Simulation summary

1. orthorhombic Rh1 Si1 (Pnma), V_Rh-V_Si divacancy: RPBE + transition-state theory with r²SCAN vibrations (remark: the same calculation in r2SCAN missed its lab check on diffusion in compounds; a lower path may exist) log10(D_defect,c / cm² s⁻¹) at 300 °C -17.6